r2SCAN meta-GGA predicts that NiRh2ScB (space group P4/mmm, #123) (biaxially strained by +3% in the (110) plane, cell otherwise fixed) has a softest optical mode frequency at q = 0 (negative if unstable) of 89.21 cm⁻¹.

MACE-MPA-0 (machine-learned potential) gives RuMn4Ta (space group F-43m, #216) ((111)-plane biaxial strain: -1%) a softest optical mode frequency at q = 0 (negative if unstable) of -40.06 cm⁻¹.

DFT (PBEsol) predicts that In3AgLa2 (space group P3m1, #156) has a softest optical mode frequency at q = 0 (negative if unstable) of 75.91 cm⁻¹.

r2SCAN meta-GGA gives ordered Ga0.6In0.4Bi (space group I-4m2, #119) a softest optical mode frequency at q = 0 (negative if unstable) of 26.07 cm⁻¹.

DFT (PBEsol) gives BiLuSr2O6 (space group C2/m, #12) a softest optical mode frequency at q = 0 (negative if unstable) of 63.79 cm⁻¹, an average high-frequency dielectric constant of 4.945 and a long-wavelength index of refraction (isotropic average) of 2.224.

rVV10 predicts that Sn2ZrSiO6 (space group R3) has a softest optical mode frequency at q = 0 (negative if unstable) of 109.0 cm⁻¹.

HISS predicts that Al2CuMn (space group P4/mmm, #123) has a softest optical mode frequency at q = 0 (negative if unstable) of 151.9 cm⁻¹.

DFT (PBEsol) predicts that La6Sb3Se2S (space group C2/m) has a softest optical mode frequency at q = 0 (negative if unstable) of 56.64 cm⁻¹.